According to LDA on PBEsol geometries, randomly distributed N interstitials in Co (P63/mmc, #194) (6.2 defects per 100 lattice sites, initialized ferromagnetically) has a N(EF) of 0.94 states/(eV atom).
According to PBEsol on rescaled r²SCAN geometries, a freestanding 1.07-nm-thick (111)-oriented thin film of NiAl (Pm-3m, #221) (13 atomic layers, Al-terminated on both sides, ordered N adlayer of 7.1 atoms/nm² on the top surface) has a DOS(EF) normalised by the number of atoms in the conductor of 0.455 states/(eV atom).
According to LDA on PBEsol geometries, randomly placed interstitial N atoms in IrAl (Pm-3m) (2.8 per 100 lattice sites, begun on the site that a DFT search chose) (remark: the interstitials may not be on their most stable site; many interstitials left their starting site) has a N(EF) of 0.20 states/(eV atom).
At the r²SCAN on PBEsol geometries level, randomly placed Al vacancies in ScAl (Pm-3m) (6.1 per 100 lattice sites, or 12% of the Al sites) shows a N(EF) of 0.53 states/(eV atom).